Simulation summary

Formula	Symmetry	Method	Result
Gd5C2Cl9	P21/c, no. 14	r2SCAN+rVV10	shortest C–C bond length 1.43 angstrom; distance between the nearest gadolinium and carbon atoms 2.22 angstrom; distance between the nearest gadolinium and chlorine atoms 2.62 angstrom
Y2ScRhGa3Ge2	Amm2	r2SCAN	distance between the nearest rhodium and gallium atoms 2.60 angstrom; distance between the nearest gallium and germanium atoms 2.65 angstrom; distance between the nearest scandium and rhodium atoms 2.71 angstrom; distance between the nearest yttrium and rhodium atoms 2.87 angstrom
Fr2LaInCl6	Fm-3m	r2SCAN+rVV10	distance between the nearest lanthanum and chlorine atoms 2.76 angstrom; distance between the nearest indium and chlorine atoms 2.99 angstrom; distance between the nearest francium and chlorine atoms 4.07 angstrom
Rb3Sr2PtO6	C2/m	r2SCAN	distance between the nearest platinum and oxygen atoms 2.03 angstrom; distance between the nearest strontium and oxygen atoms 2.49 angstrom; distance between the nearest rubidium and oxygen atoms 2.76 angstrom
CsLaMnS3	Cmcm, no. 63	r2SCAN+rVV10	distance between the nearest manganese and sulfur atoms 2.36 angstrom; distance between the nearest lanthanum and sulfur atoms 2.88 angstrom; distance between the nearest cesium and sulfur atoms 3.57 angstrom
Na2Cd2OsO6	C2/m	r2SCAN	distance between the nearest osmium and oxygen atoms 1.92 angstrom; distance between the nearest cadmium and oxygen atoms 2.27 angstrom; distance between the nearest sodium and oxygen atoms 2.35 angstrom
Fr2TcCl6	Fm-3m, no. 225	r2SCAN+rVV10	distance between the nearest technetium and chlorine atoms 2.37 angstrom; distance between the nearest francium and chlorine atoms 3.66 angstrom
Cu7S4	Pnma	r2SCAN	distance between the nearest copper and sulfur atoms 2.23 angstrom
Sm5Ge3C	P63/mcm	r2SCAN	distance between the nearest samarium and carbon atoms 2.55 angstrom; distance between the nearest samarium and germanium atoms 3.09 angstrom
Ba2AgAu6Si	R-3m, no. 166	r2SCAN	distance between the nearest gold and silicon atoms 2.43 angstrom; distance between the nearest silver and gold atoms 2.71 angstrom; distance between the nearest barium and gold atoms 3.55 angstrom
Ti3SeCl7	P3, no. 143	r2SCAN+U+rVV10	distance between the nearest titanium and chlorine atoms 2.39 angstrom; distance between the nearest titanium and selenium atoms 2.53 angstrom
CdIrTeO6	P-31c, no. 163	r2SCAN	distance between the nearest tellurium and oxygen atoms 1.96 angstrom; distance between the nearest iridium and oxygen atoms 2.00 angstrom; distance between the nearest cadmium and oxygen atoms 2.32 angstrom
K2Ce2US6	C2/m, no. 12	r2SCAN+rVV10	distance between the nearest uranium and sulfur atoms 2.71 angstrom; distance between the nearest cerium and sulfur atoms 2.84 angstrom; distance between the nearest potassium and sulfur atoms 3.22 angstrom
PdCu14Al	Amm2, no. 38	r2SCAN	shortest Cu–Cu bond length 2.51 angstrom; distance between the nearest palladium and aluminum atoms 2.54 angstrom
K4NpPu3O8	R-3m	r2SCAN	distance between the nearest plutonium and oxygen atoms 2.38 angstrom; distance between the nearest neptunium and oxygen atoms 2.40 angstrom; distance between the nearest potassium and oxygen atoms 2.82 angstrom
Cs2CeNp2S6	C2/m, no. 12	r2SCAN+rVV10	distance between the nearest neptunium and sulfur atoms 2.76 angstrom; distance between the nearest cerium and sulfur atoms 2.85 angstrom; distance between the nearest cesium and sulfur atoms 3.51 angstrom
LiTlSrO3	P21/m	r2SCAN	distance between the nearest lithium and oxygen atoms 1.88 angstrom; distance between the nearest thallium and oxygen atoms 2.21 angstrom; distance between the nearest strontium and oxygen atoms 2.54 angstrom
CsHICl	Pm, no. 6	r2SCAN+rVV10	distance between the nearest hydrogen and chlorine atoms 1.39 angstrom; distance between the nearest hydrogen and iodine atoms 2.16 angstrom; distance between the nearest cesium and chlorine atoms 3.62 angstrom
Mg2ZrRh	P4mm	r2SCAN	distance between the nearest zirconium and rhodium atoms 2.72 angstrom; distance between the nearest magnesium and rhodium atoms 2.82 angstrom; shortest Mg–Mg bond length 3.09 angstrom
V6Cr5Ga	Immm, no. 71	r2SCAN	distance between the nearest vanadium and chromium atoms 2.50 angstrom; distance between the nearest vanadium and gallium atoms 2.61 angstrom
C16H24CdN8O8	P-1, no. 2	r2SCAN+rVV10	distance between the nearest oxygen and hydrogen atoms 0.98 angstrom; distance between the nearest nitrogen and hydrogen atoms 1.04 angstrom; distance between the nearest carbon and hydrogen atoms 1.08 angstrom; distance between the nearest carbon and oxygen atoms 1.25 angstrom; distance between the nearest carbon and nitrogen atoms 1.33 angstrom; distance between the nearest cadmium and nitrogen atoms 2.32 angstrom
Sr2GeAs2	P21/c	r2SCAN+rVV10	distance between the nearest germanium and arsenic atoms 2.38 angstrom; distance between the nearest strontium and arsenic atoms 3.10 angstrom
SrNiCmO4	I4mm, no. 107	r2SCAN+U	distance between the nearest nickel and oxygen atoms 1.90 angstrom; shortest Cm–O bond length 2.32 angstrom; distance between the nearest strontium and oxygen atoms 2.41 angstrom
TaPtCu	Imm2	r2SCAN	distance between the nearest tantalum and platinum atoms 2.69 angstrom; distance between the nearest tantalum and copper atoms 2.72 angstrom
KCoScF6	P312	r2SCAN+U	distance between the nearest scandium and fluorine atoms 2.02 angstrom; distance between the nearest cobalt and fluorine atoms 2.05 angstrom; distance between the nearest potassium and fluorine atoms 2.66 angstrom
Na2ScPaTe4	P2/m, no. 10	r2SCAN+rVV10	distance between the nearest scandium and tellurium atoms 2.98 angstrom; distance between the nearest protactinium and tellurium atoms 3.09 angstrom; distance between the nearest sodium and tellurium atoms 3.12 angstrom
TeS2 (tellurium disulfide)	Pbcn, no. 60	r2SCAN+rVV10	distance between the nearest tellurium and sulfur atoms 2.38 angstrom
Ba8NiAg2	C2/m, no. 12	r2SCAN+rVV10	shortest Ag–Ag bond length 2.88 angstrom; distance between the nearest barium and nickel atoms 2.96 angstrom; distance between the nearest barium and silver atoms 3.35 angstrom
C15H10N2OS	P-1	r2SCAN+rVV10	distance between the nearest carbon and hydrogen atoms 1.08 angstrom; distance between the nearest carbon and nitrogen atoms 1.16 angstrom; distance between the nearest carbon and oxygen atoms 1.36 angstrom; shortest C–C bond length 1.38 angstrom; distance between the nearest carbon and sulfur atoms 1.75 angstrom
MgAu4In	Cmmm	r2SCAN	shortest Au–Au bond length 2.85 angstrom; distance between the nearest gold and indium atoms 2.88 angstrom; distance between the nearest magnesium and gold atoms 2.88 angstrom
BiCu5S4	Pmmn, no. 59	r2SCAN	distance between the nearest copper and sulfur atoms 2.20 angstrom; distance between the nearest bismuth and sulfur atoms 2.64 angstrom
LiTlPuBr6	P-31c	r2SCAN+rVV10	distance between the nearest lithium and bromine atoms 2.75 angstrom; distance between the nearest plutonium and bromine atoms 2.76 angstrom; distance between the nearest thallium and bromine atoms 3.23 angstrom